Crystal & Space group & System & Theory & Remark & Result \\
\hline
tetragonal LaSc$_{5}$Zn$_{4}$ & P4/mmm & (101) slab, slab thickness = 9.8 Å & r2SCAN & - & density of states within about 0.2 eV of the Fermi level 1.064 states/eV per atom \\
rhombohedral TiNbMo$_{4}$Ru$_{2}$ & R$\bar{3}$m & (11$\bar{2}$0) slab, slab thickness = 6.6 Å & HISS & - & density of states within about 0.2 eV of the Fermi level 0.705 states/eV per atom \\
cubic La$_{2}$NiGa$_{6}$ & Fm$\bar{3}$m & - & PBEsol & - & density of states within about 0.2 eV of the Fermi level 0.324 states/eV per atom; shear modulus (Hill average) 43.47 GPa; Young's modulus (Hill average) 111.7 GPa; elastic constant C11 168.0 GPa; elastic constant C12 45.59 GPa; elastic constant C44 34.48 GPa \\
AgZnGa & P3m1 & (11-20) surface, 8.8 Å film & r2SCAN+D3(BJ)-ATM & - & density of states within about 0.2 eV of the Fermi level 0.291 states/eV per atom \\
Sc4InSnC2 & P-6m2 & (11-20) surface, 5.0 Å film & PBEsol & doubtful & density of states within about 0.2 eV of the Fermi level 0.367 states/eV per atom \\
monoclinic SrCaAg & C2/m & (110) slab, slab thickness = 16.1 Å & PBEsol & - & density of states within about 0.2 eV of the Fermi level 0.725 states/eV per atom \\
orthorhombic Ba$_{6}$Mg$_{2}$In & Fmmm & (001) slab, slab thickness = 9.1 Å & vdW-DF & doubtful & density of states within about 0.2 eV of the Fermi level 0.994 states/eV per atom \\
PtAg$_{5}$ & - & film, in (10$\bar{1}$0) orientation,, t$_{film}$ ≈ 13 Å, surface ∥ parent {11-20}_hex, Cu replacing the outermost Ag & r2SCAN & - & density of states within about 0.2 eV of the Fermi level 0.295 states/eV per atom \\
tetragonal Ti$_{3}$Ir$_{2}$Pt & P4/mmm & (110) slab, slab thickness = 8.1 Å & rev-vdW-DF2 & - & density of states within about 0.2 eV of the Fermi level 1.076 states/eV per atom \\
ZrAu2 & I4/mmm & - & BEEF-vdW & - & density of states within about 0.2 eV of the Fermi level 0.578 states/eV per atom; mean Fermi velocity 2.359 10⁵ m/s \\
monoclinic W$_{4}$Ni$_{3}$ & Cm & (010) slab, slab thickness = 6.6 Å & r2SCAN+rVV10 & doubtful: the cell's symmetry or starting geometry may have kept it from a lower structure & density of states within about 0.2 eV of the Fermi level 1.090 states/eV per atom \\
RhCu4Zn5 & P4/mmm & (101) surface, 5.8 Å film & HSEsol & - & density of states within about 0.2 eV of the Fermi level 0.248 states/eV per atom \\
trigonal Ag$_{8}$Cu & P$\bar{3}$1m & (0001) slab, slab thickness = 6.9 Å & LDA & doubtful & density of states within about 0.2 eV of the Fermi level 0.266 states/eV per atom \\
rhombohedral CaPdAgZn & R3m & (11$\bar{2}$0) slab, slab thickness = 8.8 Å & HSE06 & - & density of states within about 0.2 eV of the Fermi level 0.383 states/eV per atom \\
tetragonal V$_{4}$W$_{3}$Cr & P4/mmm & - & r2SCAN+rVV10 & - & density of states within about 0.2 eV of the Fermi level 0.864 states/eV per atom \\
orthorhombic IrCo$_{4}$Al$_{5}$ & Cmmm & - & r2SCAN & - & density of states within about 0.2 eV of the Fermi level 0.400 states/eV per atom \\